| compound | space group | system | theory | remark | result |
|---|---|---|---|---|---|
| Ce-substituted Pca2₁ HfO$_{2}$, 12.5% of cation sites | - | biaxially strained (0%) (001) film, one Hf$_{28}$Ce$_{4}$O$_{64}$ special quasi-random supercell, monodomain state, direction 1 the long axis and direction 3 the polar axis, with P measured from fluorite | r2SCAN+rVV10 | not checked against measurements | effective d$_{33}$ of a film clamped by its substrate, along the film normal -4.04 pm/V |
| amorphous Al$_{2}$O$_{3}$ surface bearing 7.2 OH groups per nm² | - | reaction O-H* + WCl5 → O-WCl4* + HCl, 1.11 nm² surface unit cell | r2SCAN+rVV10 | this method missed its lab check on barriers; a lower path may exist; includes a surface proton's move; one patch of a glass that a learned potential made; the adsorbed molecule has a nearly broken bond; the slab has a lower form | activation energy from the adsorbed state 0.85 eV |
| N in place of O at the 180° domain wall on (100) in tetragonal PbTiO3 | - | with a and b clamped to SrTiO3, charge -1, defect at (0, 0.5, 0.5) of the non-polar parent's cell, one defect per 65 Å² of wall, wall moving held flat | r2SCAN on r2SCAN+rVV10 geometries | not checked against measurements; uncorrected for its images' field, which can attract the wall | E$_{b}$ (wall step through the defect, easier direction) 0.284 eV; barrier to the wall stepping through the defect in the less favourable direction 0.311 eV; E$_{a}$ for domain-wall motion past the defect (overall, easy direction) 0.368 eV; overall activation energy for the domain wall to cross the defect, harder direction 0.369 eV |
| reactant complex of the gas-phase reaction Ru(C2H5)Cp(CO) + Si(OH)3(Si(OH)3) → Ru(Si(OH)3)2(C2H5)Cp(CO) | - | singlet; second reactant: a molecular model of an oxygen vacancy, which is an Si-Si bond; surface modeled: silica | r2SCAN-D4//ωB97X-D3(BJ) | not checked against measurements | H$_{rel}$ (298 K, separated reactants as zero) -46.5 kJ mol⁻¹ |
| amorphous In-Ga mixed oxide with a molar In-to-Ga ratio of 3:1 | - | O atom (bonded to 1 In and 2 Ga; to 2 In and 2 Ga without the defect; 2.77 Å from the defect) at an O vacancy holding two H (charge +2; as one H on metal and a hydroxyl; the missing O was bonded to 1 In and 2 Ga; nearest metals In at 1.8 Å, Ga at 1.8 Å, Ga at 2.7 Å, Ga at 2.9 Å and Ga at 3.5 Å) | r2SCAN | not checked against measurements; a learned potential made the glass; without the cell's charged background, about 0.2 eV higher per unit of positive charge; with the core hole its sign may differ | O 1s binding energy shift without final-state effects, relative to the O average in the defect-free film 0.51 eV; initial-state ΔBE(O 1s) vs. the same atom without the defect 0.05 eV |
| TaSi2 | P6222 | - | PBEsol + defect scattering theory | not checked against measurements; this defect holds the excess only above a site fraction of about 5e-12 at 400 °C | residual resistivity per at.% excess Ta in the dilute limit, with Ta_Si antisite defects 55.2 μΩ cm |
| gaseous Cu(NH2)(acac)⁺ | - | singlet, cation of: (acetylacetonato)(amido)copper | ωB97X-D3(BJ) | a ground state's spin is unsure | stockholder (Hirshfeld) charge on Cu 0.72 e; Hirshfeld fragment charge of the amide (NH2) ligand 0.26 e; Hirshfeld charge of the acetylacetonate ligand 0.02 e |
| gaseous TaMeCl⁺ | - | triplet, cation of: chloro(methyl)tantalum | r2SCAN-D4//ωB97X-D3(BJ) | the singlet is spin-contaminated, so the true gap is probably about twice this | ΔE$_{elec}$(singlet − triplet) 0.15 eV |
| amorphous indium gallium zinc oxide with an atomic ratio of In:Ga:Zn = 2:2:1 | - | Ga atom (bonded to 4 O; 3.46 Å from the defect) at interstitial H (charge +1; as a hydroxyl; nearest metals Zn at 2.4 Å, In at 2.4 Å, Zn at 2.6 Å, Ga at 2.7 Å and Zn at 2.9 Å) | r2SCAN | such values missed their lab check; a learned potential made the glass | ⁷¹Ga quadrupole coupling C_Q (eQV_zz/h) 20.2 MHz; asymmetry parameter of the nuclear quadrupole interaction 0.60 |
| amorphous SiO2 with 4.1 OH per nm², carrying the product of O-H* + MoOF4 → O-MoOF3* + HF | - | H2 adsorbed, 1.45 nm² cell, gas at 10 Pa | transition-state theory on HSE06-D3(BJ)//r2SCAN+rVV10 | not checked against measurements; one patch of a glass that a learned potential made; the slab has a lower form | log10 of the equilibrium fractional coverage by the intact molecule at 250 °C, ignoring reactions -6.7 |
| CHC(a) → CH(a) + C(a) on the nickel (111) surface | - | - | rev-vdW-DF2 | not checked against measurements | reaction energy relative to isolated adsorbed species, without coadsorbate interactions 0.44 eV |
| F-doped β-Ga$_{2}$O$_{3}$ (C2/m, 5.56% of O sites substituted, 3.2×10²¹ cm⁻³) | - | neutral dopant in a periodic supercell, site coordinated by 3 Ga (1 tetrahedral), undoped r2SCAN lattice parameters, C$_{s}$ site symmetry, without SOC | HSE06 on r2SCAN geometries | not checked against measurements | computed bandgap of the undoped material 4.151 eV |